| Formula | Symmetry | Method | Result |
|---|---|---|---|
| LaTiTaO6 | C2 | r2SCAN meta-GGA | ⟨V$_{Bader}$⟩(La) 18.5 Å^3; ⟨V$_{Bader}$⟩(Ti) 6.9 Å^3; ⟨V$_{Bader}$⟩(Ta) 9.1 Å^3; ⟨V$_{Bader}$⟩(O) 14.1 Å^3 |
| YPdSb$_2$ | No. 129 | r2SCAN meta-GGA | ⟨V$_{Bader}$⟩(Y) 16.2 Å^3; ⟨V$_{Bader}$⟩(Pd) 19.7 Å^3; ⟨V$_{Bader}$⟩(Sb) 29.1 Å^3 |
| BiMgO$_2$F | No. 99 | r2SCAN meta-GGA | ⟨V$_{Bader}$⟩(Bi) 20.9 Å^3; ⟨V$_{Bader}$⟩(Mg) 4.8 Å^3; ⟨V$_{Bader}$⟩(O) 14.8 Å^3; ⟨V$_{Bader}$⟩(F) 15.8 Å^3 |
| Ca$_5$Pd$_2$Au$_2$ | No. 64 | r2SCAN meta-GGA | ⟨V$_{Bader}$⟩(Ca) 15.0 Å^3; ⟨V$_{Bader}$⟩(Pd) 35.5 Å^3; ⟨V$_{Bader}$⟩(Au) 41.7 Å^3 |
| Zr$_6$Al$_2$S | No. 14 | r2SCAN meta-GGA | ⟨V$_{Bader}$⟩(Zr) 19.8 Å^3; ⟨V$_{Bader}$⟩(Al) 25.4 Å^3; ⟨V$_{Bader}$⟩(S) 20.6 Å^3 |
| ZrRhIrSn | No. 119 | r2SCAN meta-GGA | ⟨V$_{Bader}$⟩(Zr) 12.4 Å^3; ⟨V$_{Bader}$⟩(Rh) 17.9 Å^3; ⟨V$_{Bader}$⟩(Ir) 21.2 Å^3; ⟨V$_{Bader}$⟩(Sn) 16.6 Å^3 |
| monoclinic C12H10AgN3O5 | #5 | r2SCAN+rVV10 | ⟨V$_{Bader}$⟩(Ag) 21.1 Å^3; ⟨V$_{Bader}$⟩(C) 9.4 Å^3; ⟨V$_{Bader}$⟩(O) 16.8 Å^3; ⟨V$_{Bader}$⟩(N) 10.0 Å^3; ⟨V$_{Bader}$⟩(H) 5.8 Å^3 |
| Rh$_2$Al | No. 63 | r2SCAN meta-GGA | ⟨V$_{Bader}$⟩(Rh) 17.9 Å^3; ⟨V$_{Bader}$⟩(Al) 4.7 Å^3 |
| Y$_4$GaAlO | No. 63 | r2SCAN meta-GGA | ⟨V$_{Bader}$⟩(Y) 18.0 Å^3; ⟨V$_{Bader}$⟩(Ga) 39.3 Å^3; ⟨V$_{Bader}$⟩(Al) 40.9 Å^3; ⟨V$_{Bader}$⟩(O) 13.1 Å^3 |
| SrMg2Zn | Cmcm | r2SCAN meta-GGA | ⟨V$_{Bader}$⟩(Sr) 23.1 Å^3; ⟨V$_{Bader}$⟩(Mg) 18.2 Å^3; ⟨V$_{Bader}$⟩(Zn) 47.6 Å^3 |
| Ti4BiN | Cmcm | r2SCAN meta-GGA | ⟨V$_{Bader}$⟩(Ti) 13.8 Å^3; ⟨V$_{Bader}$⟩(Bi) 33.4 Å^3; ⟨V$_{Bader}$⟩(N) 11.3 Å^3 |
| FeRhIr$_6$ | No. 123 | r2SCAN meta-GGA | ⟨V$_{Bader}$⟩(Fe) 9.1 Å^3; ⟨V$_{Bader}$⟩(Rh) 12.6 Å^3; ⟨V$_{Bader}$⟩(Ir) 15.0 Å^3 |
| K3PbPu3Se8 | R-3m | r2SCAN+rVV10 | ⟨V$_{Bader}$⟩(K) 22.1 Å^3; ⟨V$_{Bader}$⟩(Pb) 25.7 Å^3; ⟨V$_{Bader}$⟩(Pu) 20.7 Å^3; ⟨V$_{Bader}$⟩(Se) 38.6 Å^3 |
| MnIr5Al6 | Cmmm | r2SCAN meta-GGA | ⟨V$_{Bader}$⟩(Mn) 14.5 Å^3; ⟨V$_{Bader}$⟩(Ir) 23.7 Å^3; ⟨V$_{Bader}$⟩(Al) 4.3 Å^3 |
| CsTlB$_2$Cl$_8$ | No. 148 | r2SCAN+rVV10 | ⟨V$_{Bader}$⟩(Cs) 35.7 Å^3; ⟨V$_{Bader}$⟩(Tl) 33.0 Å^3; ⟨V$_{Bader}$⟩(B) 2.5 Å^3; ⟨V$_{Bader}$⟩(Cl) 31.1 Å^3 |
| SrCuCrTe$_3$ | No. 63 | r2SCAN+rVV10 | ⟨V$_{Bader}$⟩(Sr) 19.8 Å^3; ⟨V$_{Bader}$⟩(Cu) 14.8 Å^3; ⟨V$_{Bader}$⟩(Cr) 12.9 Å^3; ⟨V$_{Bader}$⟩(Te) 35.8 Å^3 |
| LaNbN$_2$ | No. 62 | r2SCAN meta-GGA | ⟨V$_{Bader}$⟩(La) 18.4 Å^3; ⟨V$_{Bader}$⟩(Nb) 12.7 Å^3; ⟨V$_{Bader}$⟩(N) 12.7 Å^3 |
| BaPtAu$_{11}$ | No. 12 | r2SCAN meta-GGA | ⟨V$_{Bader}$⟩(Ba) 23.2 Å^3; ⟨V$_{Bader}$⟩(Pt) 18.1 Å^3; ⟨V$_{Bader}$⟩(Au) 19.3 Å^3 |
| CrSnIrO6 | P42nm | r2SCAN+U | ⟨V$_{Bader}$⟩(Cr) 7.6 Å^3; ⟨V$_{Bader}$⟩(Sn) 9.8 Å^3; ⟨V$_{Bader}$⟩(Ir) 11.5 Å^3; ⟨V$_{Bader}$⟩(O) 11.5 Å^3 |
| PdSi2P3 | Imm2 | r2SCAN meta-GGA | ⟨V$_{Bader}$⟩(Pd) 20.2 Å^3; ⟨V$_{Bader}$⟩(Si) 8.9 Å^3; ⟨V$_{Bader}$⟩(P) 24.0 Å^3 |
| Sc$_4$TiAl | No. 65 | r2SCAN meta-GGA | ⟨V$_{Bader}$⟩(Sc) 18.0 Å^3; ⟨V$_{Bader}$⟩(Ti) 26.0 Å^3; ⟨V$_{Bader}$⟩(Al) 32.8 Å^3 |
| CaIr$_3$Sn$_2$ | No. 191 | r2SCAN meta-GGA | ⟨V$_{Bader}$⟩(Ca) 14.3 Å^3; ⟨V$_{Bader}$⟩(Ir) 23.4 Å^3; ⟨V$_{Bader}$⟩(Sn) 17.0 Å^3 |
| SrCu$_4$S$_3$ | No. 63 | r2SCAN meta-GGA | ⟨V$_{Bader}$⟩(Sr) 18.6 Å^3; ⟨V$_{Bader}$⟩(Cu) 12.2 Å^3; ⟨V$_{Bader}$⟩(S) 23.1 Å^3 |
| Ti6IrZn | Pm-3 | r2SCAN meta-GGA | ⟨V$_{Bader}$⟩(Ti) 12.8 Å^3; ⟨V$_{Bader}$⟩(Ir) 28.7 Å^3; ⟨V$_{Bader}$⟩(Zn) 21.4 Å^3 |
| Ca$_2$Ag$_2$Al | No. 71 | r2SCAN meta-GGA | ⟨V$_{Bader}$⟩(Ca) 15.5 Å^3; ⟨V$_{Bader}$⟩(Ag) 31.2 Å^3; ⟨V$_{Bader}$⟩(Al) 26.4 Å^3 |
| Cs$_4$EuSn$_3$Se$_9$ | No. 146 | r2SCAN+rVV10 | ⟨V$_{Bader}$⟩(Cs) 38.7 Å^3; ⟨V$_{Bader}$⟩(Eu) 21.2 Å^3; ⟨V$_{Bader}$⟩(Sn) 21.4 Å^3; ⟨V$_{Bader}$⟩(Se) 38.4 Å^3 |
| CsAgCo$_2$Cl$_6$ | No. 15 | r2SCAN+U+rVV10 | ⟨V$_{Bader}$⟩(Cs) 36.7 Å^3; ⟨V$_{Bader}$⟩(Ag) 20.5 Å^3; ⟨V$_{Bader}$⟩(Co) 13.0 Å^3; ⟨V$_{Bader}$⟩(Cl) 31.3 Å^3 |
| Ba$_5$Er$_8$Zn$_4$O$_{21}$ | No. 87 | r2SCAN meta-GGA | ⟨V$_{Bader}$⟩(Ba) 22.7 Å^3; ⟨V$_{Bader}$⟩(Er) 12.3 Å^3; ⟨V$_{Bader}$⟩(Zn) 9.3 Å^3; ⟨V$_{Bader}$⟩(O) 13.2 Å^3 |
| Cs$_2$RuBr$_5$Cl | No. 107 | r2SCAN+rVV10 | ⟨V$_{Bader}$⟩(Cs) 35.7 Å^3; ⟨V$_{Bader}$⟩(Ru) 13.8 Å^3; ⟨V$_{Bader}$⟩(Br) 34.9 Å^3; ⟨V$_{Bader}$⟩(Cl) 30.7 Å^3 |
| RbLiHgF$_6$ | No. 149 | r2SCAN meta-GGA | ⟨V$_{Bader}$⟩(Rb) 26.9 Å^3; ⟨V$_{Bader}$⟩(Li) 3.0 Å^3; ⟨V$_{Bader}$⟩(Hg) 14.3 Å^3; ⟨V$_{Bader}$⟩(F) 16.5 Å^3 |
| tetragonal TmCo2B2C | I4/mmm | r2SCAN meta-GGA | ⟨V$_{Bader}$⟩(Tm) 12.9 Å^3; ⟨V$_{Bader}$⟩(Co) 11.6 Å^3; ⟨V$_{Bader}$⟩(B) 6.7 Å^3; ⟨V$_{Bader}$⟩(C) 13.5 Å^3 |
| NaTbSi$_2$O$_6$ | No. 2 | r2SCAN meta-GGA | ⟨V$_{Bader}$⟩(Na) 8.9 Å^3; ⟨V$_{Bader}$⟩(Tb) 14.4 Å^3; ⟨V$_{Bader}$⟩(Si) 2.8 Å^3; ⟨V$_{Bader}$⟩(O) 17.7 Å^3 |